According to r²SCAN+D3(BJ), Sn2S3Se (P3m1) (-3.6% biaxial strain in the (0001) plane) has a direction-averaged hole mass m_h (harmonic mean) of 0.471 m₀, a ΔE vs. the undeformed cell of 33.49 meV/atom and an avg. in-plane stress (+ = tension) of -6.637 GPa. According to PBE, w-BN (P63mc) (-2.4% uniaxial strain along [1-100]) has a direction-averaged hole mass m_h (harmonic mean) of 0.685 m₀, a ΔE vs. the undeformed cell of 10.31 meV/atom and a uniaxial stress σ (positive in tension) of -22.93 GPa. At the LDA level, Zn6SeSTe4 (P3) shows a direction-averaged hole mass m_h (harmonic mean) of 0.233 m₀. According to PBEsol, α-sodium disulfide (+1.6% biaxial strain in the (0001) plane) has a direction-averaged hole mass m_h (harmonic mean) of 1.059 m₀. At the PBE level, tin carbide (P3m1) shows a direction-averaged hole mass m_h (harmonic mean) of 0.172 m₀. At the AM05 level, GaVC2 (R3m) shows a direction-averaged hole mass m_h (harmonic mean) of 0.842 m₀. At the RPBE level, BaMgF2I2 (Cm) (remark: doubtful) shows a direction-averaged hole mass m_h (harmonic mean) of 1.274 m₀. According to LDA, Sc2AlN3 (I-4m2) has a direction-averaged hole mass m_h (harmonic mean) of 3.787 m₀, a modulus of rigidity (Hill average) of 55.41 GPa, a Young's modulus (Voigt–Reuss–Hill average) of 149.8 GPa, an elastic stiffness coefficient c11 of 281.3 GPa and an elastic stiffness coefficient c12 of 76.51 GPa. At the PBE level, TiSnSi2O8 (Pmmn) shows a direction-averaged hole mass m_h (harmonic mean) of 1.644 m₀, a highest phonon frequency at q = 0 for the cell used in the calculation of 829.2 cm^-1 and a relative energy vs. Immm ordering of -3.794 meV/atom. At the PBEsol level, InGa2AlO6 (R3) (-3% uniaxial strain along [11-20], other dimensions held) (remark: doubtful) shows a direction-averaged hole mass m_h (harmonic mean) of 1.477 m₀. At the LDA level, CdZnGa4O8 (F-43m) (remark: doubtful) shows a direction-averaged hole mass m_h (harmonic mean) of 2.001 m₀. According to optB88-vdW, t-zirconium dioxide (at 7.5 GPa) (remark: doubtful) has a direction-averaged hole mass m_h (harmonic mean) of 1.176 m₀. According to PW91, Al4Ga3P5As2 (R3m) has a direction-averaged hole mass m_h (harmonic mean) of 0.228 m₀. At the PBEsol level, Sc2TaNbO8 (P2) (+2.4% uniaxial strain along [100]) (remark: doubtful) shows a direction-averaged hole mass m_h (harmonic mean) of 2.442 m₀. According to LDA, GaAlB2N4 (Cm) (-2% biaxial strain in the (100) plane) has a direction-averaged hole mass m_h (harmonic mean) of 0.752 m₀. At the mBJ level, matlockite-type yttrium oxychloride (+3% biaxial strain in the (001) plane) (remark: doubtful) shows a direction-averaged hole mass m_h (harmonic mean) of 1.234 m₀. At the PBEsol level, Al5P2As3 (R3m) (on the lattice of Ga5P2As3) shows a direction-averaged hole mass m_h (harmonic mean) of 0.310 m₀. According to PBEsol, HgZn4Te5 (I-4) has a direction-averaged hole mass m_h (harmonic mean) of 0.146 m₀. According to PBE, calcium fluoride (Pnma) has a direction-averaged hole mass m_h (harmonic mean) of 2.345 m₀. According to PBE, Hf3N4 (I-43d) (remark: doubtful) has a direction-averaged hole mass m_h (harmonic mean) of 1.320 m₀. At the r2SCAN level, HfSiC2 (P6_3mc) shows a direction-averaged hole mass m_h (harmonic mean) of 0.504 m₀. According to GLLB-SC, gallium nitride (+3% biaxial strain in the (0001) plane) has a direction-averaged hole mass m_h (harmonic mean) of 0.600 m₀. In experiments on unstrained GaN (wurtzite, P63mc), the hole mass is 0.8 m_e. According to PBE, HgZnS2 (P6_3mc) has a direction-averaged hole mass m_h (harmonic mean) of 0.159 m₀. According to optB88-vdW, cubic BTO (Pm-3m) (-0.75% biaxial strain in the (001) plane) has a direction-averaged hole mass m_h (harmonic mean) of 1.128 m₀, a ΔE vs. the undeformed cell of 1.510 meV/atom and an avg. in-plane stress (+ = tension) of -2.515 GPa. According to GLLB-SC, PbSiS4 (I-4) (at 3 GPa) (remark: doubtful) has a direction-averaged hole mass m_h (harmonic mean) of 0.360 m₀. According to r²SCAN+D4, Cu2O (Pn-3m) (+1.5% shear strain between [001] and [110]) has a direction-averaged hole mass m_h (harmonic mean) of 0.492 m₀. As measured, unstrained Cu2O (Pn-3m) has a hole mass of 0.58 m_e (cyclotron resonance). According to PBEsol, PtPdF8 (C2) (+1% uniaxial strain along [100], other dimensions held) (remark: doubtful) has a direction-averaged hole mass m_h (harmonic mean) of 3.248 m₀. At the LDA level, SnO (Cmc21) (at 2 GPa) shows a direction-averaged hole mass m_h (harmonic mean) of 0.917 m₀. According to PBEsol, HfGe2SiO8 (C2) (remark: doubtful) has a direction-averaged hole mass m_h (harmonic mean) of 4.149 m₀. At the PBEsol level, Cs2PdI6 (I4/mmm) (+0.5% biaxial strain in the (001) plane) (remark: doubtful: the gap is so narrow that the bands may be inverted) shows a direction-averaged hole mass m_h (harmonic mean) of 0.993 m₀. At the rSCAN level, a freestanding sheet of CrMoO6 shows a direction-averaged hole mass m_h (harmonic mean) of 1.181 m₀. According to PBEsol, Ba2SrHf3O9 (Cmmm) (remark: doubtful) has a direction-averaged hole mass m_h (harmonic mean) of 1.206 m₀.